DFT results

MgCdSe2 [Pna21], temperature: 300
functional: Boltzmann equation in r2SCAN
isotropic average of the lattice thermal conductivity tensor at 300 K (Boltzmann transport, r2SCAN meta-GGA): 4.79 W/(m·K)
lattice contribution to the thermal conductivity along the least conducting axis at 300 K, calculated by solving the BTE with the r²SCAN functional: 4.49 W/(m·K)
κL,max/κL,min at 300 K (r2SCAN, BTE): 1.17
r2SCAN BTE mode-averaged phonon linewidth normalized by frequency at 300 K: 1.08 %
off-diagonal share of the lattice thermal conductivity at 300 K from r2SCAN Boltzmann transport: 1.94 %

Cu2NiO2 [C2/c, monoclinic]
functional: r²SCAN
formation energy: -0.6 eV per atom

In8Se [I4/mmm, tetragonal]
functional: HSE06+D3
theoretical band-gap energy: 0.0 eV

V2ReC [P63/mmc, hexagonal]
functional: r²SCAN
net spin moment: 0.0 μB per atom

BaFe2(P2O7)F2 [Pmmn, orthorhombic]
functional: r2SCAN+U
Λ50 (r2SCAN+U phonon BTE, 300 K): 13.4 nm
four-phonon scattering fraction for heat-carrying modes at 300 K from the Boltzmann transport equation with r2SCAN+U: 13.1 %

CuSb [P63/mmc, hexagonal]
functional: r²SCAN
volume per atom: 19 Å3/atom

Y3C2 [P-3m1, trigonal]
functional: r2SCAN with the coupling to phonons
γ (r2SCAN, with SOC correction if any): 4.44 mJ/(mol K²)

ordered Mg0.75Zn0.25O [Pmn21, orthorhombic]
functional: HSE
HSE06 BTE lattice thermal conductivity κL in the best-conducting direction at 300 K: 36.22 W/(m·K)
κL enhancement of the isotopically pure crystal over natural abundance at 300 K in HSE06: 7.0 %